First-principles data

At the r²SCAN level, Sc3MgO (Cm) shows a worst-axis resistivity scaling figure of merit ρ0 × λ of 46.4 ×10⁻¹⁶ Ω m² and a spin polarisation of the current of -1 %. According to r²SCAN, Hf6CO (P-31c) has a worst-axis resistivity scaling figure of merit ρ0 × λ of 67.4 ×10⁻¹⁶ Ω m².